Simulation summary

CH3CH2CH2CH3 adsorbed on Ir(100) by rev-vdW-DF2 => adsorption-induced change in zero-point energy -0.07 eV, q_Bader(ads) 0.08 e, adsorption-induced work function shift Δφ for a surface area of 1.19 nm² per adsorbate -0.62 eV, highest adsorbate normal-mode frequency (harmonic approximation) 3020 cm⁻¹
AlF₃ surface species on a NiAl(100) slab with aluminum termination by rev-vdW-DF2 => adsorption-induced change in zero-point energy 0.01 eV, q_Bader(ads) -1.22 e, adsorption-induced work function shift Δφ for a surface area of 1.0 nm² per adsorbate 0.77 eV, highest adsorbate normal-mode frequency (harmonic approximation) 815 cm⁻¹